one Se atom on free-standing graphene with a six-atom hole (one ring), where it lands; r2SCAN+rVV10; size of the largest atomic moment that opposes the main one (in its PAW sphere) 0.57 μB; size of the largest atomic moment (in its PAW sphere) 0.57 μB